Simulation summary

Formula; Symmetry; Case; Functional; Result
RhTaTe2; #156; -; HSE06; theoretical band gap 0.78 eV
Ge2PtRh; #14; -; r²SCAN; volume 15.8 Å³ per atom
Cs2Hg5Pd3; #166; -; r²SCAN; ΔE_f -0.28 eV atom⁻¹
TiC/HfO2 (1.8 nm)/SiO2 (0.74 nm) stack with 1 Al in the cap plane, 2 N in the O plane and 4 Hf in the contact plane; -; -; PBEsol interface lineup with HSE06 oxide band edges; effective work function of the gate electrode (Φ_m,eff) 4.26 eV
Cs2CuNbTe4; C2; -; r2SCAN+rVV10; volume 38.8 Å³ per atom
LaSiTc; #62; -; r²SCAN; total magnetic moment per atom 0.00 μB per atom
0.5 µm of AlGa2InAs4, doped to 1e15 cm⁻³; -; -; golden-rule ionisation rates on PBE orbitals with energies matched to HSE06; electron ionization threshold energy 3.15 eV
Ag4Ba3S5; #194; -; r2SCAN+rVV10; theoretical band gap 1.35 eV
takedaite (B2Ca3O6); -; neutral vacancy on the Ca sublattice, in the calcium-rich limit; r²SCAN; formation enthalpy 10.07 eV
Bi2Ni; #164; -; r²SCAN; volume 25.3 Å³ per atom
MoS2: monolayer MoS2 with 1 Mo, 1 N and 2 O added, and 2 S removed, structure 2edee8; -; -; r²SCAN; energy difference ΔE with respect to the starting configuration -0.88 eV
AgCsN2O6; #12; -; r²SCAN; ΔE_f -0.69 eV atom⁻¹